Calculated properties

CaBe2Ge2 in P4/nmm | WC | D(E) averaged from about 0.2 eV below to about 0.2 eV above EF: 0.133 states/eV per atom
ZrRh in Pm-3m, cell parameters taken from CuZr | PBEsol | D(E) averaged from about 0.2 eV below to about 0.2 eV above EF: 0.905 states/eV per atom | mean Fermi speed: 5.746 10⁵ m/s
PbSn in P63/mmc | WC | D(E) averaged from about 0.2 eV below to about 0.2 eV above EF: 0.515 states/eV per atom | mean Fermi speed: 10.11 10⁵ m/s
ZrHf₃C₃Sn in P3m1, at 6 gigapascals | AM05 | D(E) averaged from about 0.2 eV below to about 0.2 eV above EF: 0.473 states/eV per atom
Ti5C2N3 in R-3m, on the lattice of Hf5C2N3 | PBE | D(E) averaged from about 0.2 eV below to about 0.2 eV above EF: 0.447 states/eV per atom
CoMnP in P-62m, under biaxial strain of +2.4% in the (0001) plane | PBEsol | D(E) averaged from about 0.2 eV below to about 0.2 eV above EF: 0.544 states/eV per atom | spin polarization near EF: -54.75 % | max. atomic spin moment ms: 2.819 μB
rocksalt NbC in Fm-3m, cell parameters taken from NbN | PBEsol | D(E) averaged from about 0.2 eV below to about 0.2 eV above EF: 0.342 states/eV per atom | mean Fermi speed: 8.523 10⁵ m/s | Voigt–Reuss–Hill shear modulus: 239.8 GPa | polycrystalline Young's modulus (Hill): 597.2 GPa | single-crystal elastic constant C11: 874.7 GPa | single-crystal elastic constant C12: 148.8 GPa [observed: unstrained NbC (Fm-3m): shear modulus 182 GPa, Young's modulus 580 GPa; unstrained NbC (rock salt, Fm-3m): C11 620 GPa (single crystal), C12 200 GPa (single crystal)]
RePdTe₄ in P-3m1 | LDA | D(E) averaged from about 0.2 eV below to about 0.2 eV above EF: 0.906 states/eV per atom
ScTaPd6 in P4/mmm | PW91 (remark: doubtful) | D(E) averaged from about 0.2 eV below to about 0.2 eV above EF: 0.240 states/eV per atom
Ru₂NbTi in Fm-3m | PBE (remark: doubtful) | D(E) averaged from about 0.2 eV below to about 0.2 eV above EF: 0.870 states/eV per atom
Zr₂CSi in Pmmn, at 1.5 gigapascals | vdW-DF-cx | D(E) averaged from about 0.2 eV below to about 0.2 eV above EF: 0.263 states/eV per atom
PbSn₂Si in R3m, ε_[0001] = -1%, uniaxial | PBEsol | D(E) averaged from about 0.2 eV below to about 0.2 eV above EF: 0.124 states/eV per atom | elastic strain energy: 0.754 meV atom⁻¹ | tension-positive uniaxial stress: -0.716 GPa
GaScAs₂ in R-3m | PBEsol | D(E) averaged from about 0.2 eV below to about 0.2 eV above EF: 0.421 states/eV per atom | mean Fermi speed: 5.135 10⁵ m/s
LiAg2Cd in Fm-3m | PBEsol | D(E) averaged from about 0.2 eV below to about 0.2 eV above EF: 0.300 states/eV per atom | mean Fermi speed: 11.84 10⁵ m/s
NiCo₃Si₄ in R3, cell parameters taken from Co₃PdSi₄ | PBEsol | D(E) averaged from about 0.2 eV below to about 0.2 eV above EF: 0.416 states/eV per atom
Ni6TaGeSi in P-6 | PBEsol | D(E) averaged from about 0.2 eV below to about 0.2 eV above EF: 0.470 states/eV per atom
PtIrGeSi in Pmn2₁ | AM05 | D(E) averaged from about 0.2 eV below to about 0.2 eV above EF: 0.145 states/eV per atom
C15 Rh₂Ca, at 10 gigapascals | WC | D(E) averaged from about 0.2 eV below to about 0.2 eV above EF: 0.997 states/eV per atom
TaSe₂, two-dimensional structure | r2SCAN | D(E) averaged from about 0.2 eV below to about 0.2 eV above EF: 0.592 states/eV per atom
MoTiSe₂Te₂ in P-6m2, under biaxial strain of +0.8% in the (0001) plane | vdW-DF | D(E) averaged from about 0.2 eV below to about 0.2 eV above EF: 0.417 states/eV per atom
NiCoPd₂Ge₂ in P-6m2, cell parameters taken from Pd₂PtNiGe₂ | PBEsol | D(E) averaged from about 0.2 eV below to about 0.2 eV above EF: 0.662 states/eV per atom
B2 AlRu, under biaxial strain of -1% in the (001) plane | r2SCAN+rVV10 | D(E) averaged from about 0.2 eV below to about 0.2 eV above EF: 0.741 states/eV per atom | mean Fermi speed: 5.888 10⁵ m/s
TaMoSe₄ in P-6m2 | r2SCAN+rVV10 | D(E) averaged from about 0.2 eV below to about 0.2 eV above EF: 0.408 states/eV per atom
BiO2 in P42/mnm, at 2 GPa | LAK | D(E) averaged from about 0.2 eV below to about 0.2 eV above EF: 0.358 states/eV per atom
GeAs₂S₂Te₂ in I-4m2 | PBE | D(E) averaged from about 0.2 eV below to about 0.2 eV above EF: 0.325 states/eV per atom
Sr2Zr2Se3Te3 in Amm2 | PBEsol | D(E) averaged from about 0.2 eV below to about 0.2 eV above EF: 0.194 states/eV per atom
rock-salt AgF in Fm-3m, +1.2% uniaxial strain along [001] | TPSS (remark: doubtful) | D(E) averaged from about 0.2 eV below to about 0.2 eV above EF: 0.186 states/eV per atom
LiMg₂Ge in F-43m | PBE (remark: doubtful) | D(E) averaged from about 0.2 eV below to about 0.2 eV above EF: 0.399 states/eV per atom | mean Fermi speed: 7.860 10⁵ m/s
WTaC in P3m1 | rev-vdW-DF2 | D(E) averaged from about 0.2 eV below to about 0.2 eV above EF: 0.328 states/eV per atom | mean Fermi speed: 6.682 10⁵ m/s
SnTaSe₄ in P-3m1, cell parameters taken from VSnSe₄ | r2SCAN+rVV10 | D(E) averaged from about 0.2 eV below to about 0.2 eV above EF: 0.343 states/eV per atom
rutile-type RuO₂ | WC | D(E) averaged from about 0.2 eV below to about 0.2 eV above EF: 0.589 states/eV per atom
MnReYbSb₂ in P3m1 | PBE (remark: 4f moments left out) | D(E) averaged from about 0.2 eV below to about 0.2 eV above EF: 0.496 states/eV per atom | spin polarization near EF: 49.13 % | max. atomic spin moment ms: 2.592 μB